Computed values

Calculations on TaAl6 [C2/m] with HSE06 yield a density of states within about 0.2 eV of the Fermi energy of 0.361 states/eV per atom, a shear modulus (VRH average) of 36.53 GPa, a VRH Young's modulus of 97.96 GPa, a Hill-averaged Poisson ratio of 0.341, a polycrystalline longitudinal sound velocity of 5.543 km s⁻¹ and a transverse sound velocity vt of the polycrystalline aggregate of 2.725 km s⁻¹.
With MEAM (force field), we obtain for Ni5Cu7 intermetallic [P3m1, #156] (+1.2% biaxial strain parallel to (0001)) a cell volume per atom of 12 Å^3/atom.
With PBEsol, we obtain for SrAu4In2 intermetallic [I4/mmm, #139] a cell volume per atom of 21 Å^3/atom.
With PBEsol, we obtain for copper cobalt iodide (Cu2CoI4) [Fmm2, #42] a ΔHf of -0.3 eV per atom.
With PBE, we obtain for Nb3V2Ga4Sn2 intermetallic [Pmmn, #59] a cell volume per atom of 18 Å^3/atom.
With LDA, we obtain for indium aluminum antimonide (InAl5Sb6) [Pm, #6] (-0.5% biaxial strain parallel to (001)) a calculated band gap Eg of 0.9 eV.
With r2SCAN, we obtain for AgY3As2Te2 [P-4m2, #115] a reciprocal of the direction-averaged inverse hole effective mass of 0.951 mₑ.
With PBEsol, we obtain for potassium sodium plutonium chloride (KNaPuCl6) [Cm, #8] a maximum atom-resolved spin moment of 4.280 μB.
With PBEsol, we obtain for Fe4CoIn2 intermetallic [R-3m, #166] a mean distance to the closest neighbouring atom of 2.452 Å, a lattice constant a of 4.207 Å, a lattice parameter c of 18.31 Å and a mean distance between the indium site and the 14 closest atoms of 2.796 Å.
With HSE06, we obtain for Pb4HgS5 [R-3m] a mass density of 7.816 g/cm^3, a mean distance to the closest neighbouring atom of 2.919 Å, a lattice constant a of 4.163 Å, a lattice parameter c of 50.52 Å and a mean distance between the mercury site and the 6 closest atoms of 2.815 Å.
With PBEsol, we obtain for ZrTaV4 [I212121] a density of states within about 0.4 eV of the Fermi energy of 1.460 states/eV per atom and an E − E(Pmma ordering) of -0.778 meV atom⁻¹.
Calculations on Ti3TaCo4 intermetallic [P4/mmm, #123] with optPBE-vdW yield a cell volume per atom of 13 Å^3/atom.
Calculations on Rb2CaSe2O8 [R-3m, #166] (-2.25% biaxial strain parallel to (0001)) with r2SCAN yield a cell volume per atom of 15 Å^3/atom.
With r2SCAN, we obtain for magnesium tin oxide (Mg7SnO8) [R-3m, #166] a mass density of 4.342 g/cm^3, a mean distance to the closest neighbouring atom of 2.130 Å, a lattice constant a of 3.009 Å, a lattice parameter c of 60.99 Å and a mean distance between the tin site and the 6 closest atoms of 2.491 Å.
Calculations on tantalum niobium palladium silicide (TaNb3Pd2Si4) [Cm, #8] with GAM yield a density of states within about 0.2 eV of the Fermi energy of 0.308 states/eV per atom.
Calculations on indium copper tin antimonide (In2Cu3SnSb3) [Cm, #8] (+3% axial strain in the [010] direction) with r2SCAN yield a cell volume per atom of 22 Å^3/atom.
With PBEsol, we obtain for Ni10CuPd intermetallic [P-6m2, #187] a density of states within about 0.4 eV of the Fermi energy of 1.505 states/eV per atom, a degree of spin polarisation around EF of -71.49 % and a maximum atom-resolved spin moment of 0.765 μB.
With WC, we obtain for rubidium strontium tin sulfide (Rb2SrSn2S4) [C2/m, #12] (ε_biax = +2% in the (001) plane, all other strains zero) a calculated smallest direct gap of 0.978 eV.
With HSEsol, we obtain for Cs2NiF4 [I4/mmm] a cell volume per atom of 18 Å^3/atom.
With r2SCAN, we obtain for nickel copper antimonide (Ni2CuSb) [P4/mmm, #123] a ΔHf of 0.0 eV per atom.
Calculations on C4N5S3 [P-1, #2] (at 4 GPa) with TM yield a calculated band gap Eg of 0.0 eV.
Calculations on LuInSn2 intermetallic [P4/nmm, #129] with HSE06 yield a calculated band gap Eg of 0.0 eV.
Calculations on Ag2HgSbTe4 [I-42m, #121] with BEEF-vdW yield a ΔHf of 0.0 eV per atom.
Calculations on La2LuSn2 intermetallic [Immm, #71] with HSE06 yield a density of states within about 0.2 eV of the Fermi energy of 0.608 states/eV per atom, a shear modulus (VRH average) of 39.24 GPa, a VRH Young's modulus of 95.92 GPa, a Hill-averaged Poisson ratio of 0.222, a polycrystalline longitudinal sound velocity of 3.901 km s⁻¹ and a transverse sound velocity vt of the polycrystalline aggregate of 2.331 km s⁻¹.